First-principles data

TaHfO₄ in No. 129, at a pressure of 15 GPa | CHGNet 0.3.0 (machine-learned potential) | volume per atom: 10 Å^3/atom
Mn3Fe3Pt2Ni2 in P4mm, at 6 GPa | optB88-vdW | net magnetic moment μ: 1.7 μB per atom
CrCoNi6 in I4/mmm | DFT-PBEsol | heat of formation: 0.0 eV atom⁻¹
Tl₂TeCl₄Br₂ in No. 139 | DFT-r2SCAN | CBM effective mass: 0.51 m₀
Al₃Pt₂ in No. 194, at a pressure of 6 GPa | r2SCAN-L | computed band gap: 0.0 eV
Zn₁₀AuNi in No. 44 | PET-OMat-S (machine-learned potential) | heat of formation: -0.1 eV atom⁻¹
Ca3Ag2Sn in P4/mmm | HISS (remark: without LO-TO splitting) | ω_max(Γ): 176 cm-1
Ti₃Cu₈ in No. 12 | DFT (LDA) | computed band gap: 0.0 eV
Hg₂PdAg₂Cl₈ in No. 12 | rVV10 (remark: without LO-TO splitting) | ω_max(Γ): 329 cm-1
ZrTeClI in No. 160 | r2SCAN+D3(BJ) | volume per atom: 31 Å^3/atom
SrMg2PbTe4 in P2/m | SevenNet-l3i5 (machine-learned potential) | polycrystalline shear modulus in the Voigt-Reuss-Hill approximation: 16.86 GPa | VRH-averaged elastic modulus E: 44.07 GPa | Poisson's ratio from the Hill-averaged bulk and shear moduli: 0.307 | longitudinal sound speed in the polycrystalline material: 3.287 km/s | transverse wave speed c_T in a polycrystalline solid: 1.735 km/s | Debye temperature Θ_D from the average sound velocity: 182.6 K
Al₁₂MoNb₂ in No. 8, uniaxially strained by +1% along [010] | DFT-PBEsol | volume per atom: 17 Å^3/atom
ordered SnS₁.₂₅Se₀.₅Te₀.₂₅ in No. 156, -2.25% axial strain along [11-20] at fixed cross-section | r2SCAN+D3(BJ) | average DOS within approximately ±0.4 eV of the Fermi level: 0.141 states/eV per atom | elastic strain energy: 4.822 meV per atom | uniaxial normal stress (compression negative): -2.663 GPa
Y3Co3Sn in Cmcm | MACE-MPA-0 (machine-learned potential) | heat of formation: -0.3 eV atom⁻¹
Pd₆TaSb in No. 123 | HSE12s | c33: 232.5 GPa | c44: 38.49 GPa | Poisson's ratio from the Hill-averaged bulk and shear moduli: 0.370 | longitudinal sound speed in the polycrystalline material: 4.464 km/s | transverse wave speed c_T in a polycrystalline solid: 2.030 km/s | Debye temperature Θ_D from the average sound velocity: 272.6 K
ordered IrPdSb₀.₅As₀.₅ in No. 99 | DFT-HSE06 | heat of formation: -0.4 eV atom⁻¹
PtAl4Si in P4/mmm | BEEF-vdW | volume per atom: 18 Å^3/atom
Ni₃Ti in No. 166 | PET-OMat-S (machine-learned potential) | B_0: 196 GPa
ordered Mg₀.₂₅Cd₀.₇₅Se₀.₂₅Te₀.₇₅ in No. 156 | DFT-r2SCAN | volume per atom: 33 Å^3/atom
AuSmGe in No. 36, biaxially strained by -3% in the (0001) plane | DFT-PBEsol | cell parameter a: 4.303 Å | unit-cell parameter b: 7.458 Å | c-axis length: 8.128 Å | density ρ: 10.70 g/cm3 | average nearest-neighbor distance: 2.701 Å | shortest Au–neighbor distance in the first coordination shell: 2.502 Å
Ni₃CoHf₄Ge₄ in No. 121, biaxially strained by -1% in the (001) plane | DFT-r2SCAN | ε_⊥ (normal to the (001) plane): 0.750 %
FeYI in No. 164 | rev-vdW-DF2 | volume per atom: 26 Å^3/atom
CrLaO₃ in No. 62 | DFT-HSE06 (remark: not the ground state) | net magnetic moment μ: 0.6 μB per atom
Ti₃TaP₄ in No. 5, at a pressure of 8 GPa | DFT-r2SCAN | cell parameter a: 4.616 Å | unit-cell parameter b: 11.19 Å | c-axis length: 4.614 Å | density ρ: 6.250 g/cm3 | average nearest-neighbor distance: 2.459 Å | shortest P–neighbor distance in the first coordination shell: 2.456 Å